DFT results

IrPd3Al4 (space group R3), Pt substituting for Ir, 1 in 4 / GGA-PBEsol / substitution energy -0.64 eV
Al2CuAg2(11-20) (space group R3m, no. 160), d_slab = 5.7 Å / r2SCAN+rVV10 / work function φ 4.32 eV
SnNb3C (space group Cmcm, no. 63) / PET-OMat-S (machine-learned potential) / volume 16.5 A^3/atom
HgCs2F5 (space group P4/mmm, no. 123), neutral vacancy on the F sublattice (5-fold site), 32-atom cell, chemical potentials of the pure elements / GGA-PBEsol / defect formation energy 1.09 eV
Al6InScN8 (space group P3m1, no. 156) / GGA-PBEsol / theoretical widest DOS gap near the Fermi level EF 1.532 eV / theoretical occupied-unoccupied gap 1.532 eV
Ga5CoIr6(001) (space group Immm, no. 71), d_slab = 19.1 Å / GGA-PBEsol / magnetic moment per atom 0.18 μB per atom
Sn3Pd4Sr2As (space group P-4m2, no. 115), neutral interstitial Sr, 30-atom supercell / optPBE-vdW / average DOS within approximately ±0.4 eV of the Fermi level 0.494 states/eV per atom
CuBa2O3(100) (space group Immm, no. 71), d_slab = 7.5 Å / r²SCAN / surface energy σ 1.03 J/m²
Al2InYN4 (space group I-4, no. 82), neutral vacancy on the Y sublattice, 40-atom supercell / r2SCAN+rVV10 / net spin magnetisation per cell 3 μ_B / maximum local spin moment 0.520 μ_B
Pb6S2SeTe3 (space group C2), neutral O interstitial, 36-atom cell, from the pure elements / optB86b-vdW (remark: doubtful: it includes the strain energy of another functional's geometry) / defect formation energy 0.02 eV
Ti3SiC (space group Cmcm, no. 63), Mo dopant on a Ti site (14-fold site), 1 out of 18 / r²SCAN (remark: doubtful: it includes the strain energy of another functional's geometry) / substitution energy 0.59 eV
SnPd4(100) (space group Fdd2, no. 43), d_slab = 7.2 Å / GGA-PBEsol / theoretical bandgap 0.00 eV